Computed values

Rh2CuAl (Fm-3m), (110) surface, 6.3 Å film by r²SCAN+D3(BJ) -> E_vac − E_F 4.94 eV